{"compound": "Ba₃Y", "space_group": "#187", "method": "DFT (r2SCAN)", "formation energy [eV/atom]": 0.2}
{"compound": "Nb₃Mo₃IrAl", "space_group": "#146", "method": "DFT (LDA)", "remark": "doubtful: the average over energy may be far from the value at the Fermi level itself, and can even change the other way", "density of states within about 0.2 eV of the Fermi level [states/eV per atom]": 1.134}